Calculated properties

With PBE0-D3(BJ), we obtain for gaseous Fe(CO)3 an energy of the broken-symmetry singlet relative to the triplet of 38.6 kJ/mol.
With r²SCAN, we obtain for an In atom (bonded to 6 O; 3.53 Å from the defect) (the higher in coupling of 2 such) at interstitial H (charge -1; as H on metal; nearest metals Ga at 1.6 Å, In at 1.8 Å, Ga at 3.3 Å, In at 3.3 Å and In at 3.5 Å) in amorphous InGaO_x (In/Ga = 1/1) (remark: such values missed their lab check, which had only other elements; a learned potential made the glass; usually not the lowest form at this charge; includes a lasting rearrangement of the glass) a quadrupole coupling C_Q of ¹¹⁵In of 77 MHz and a field-gradient asymmetry η of 0.61.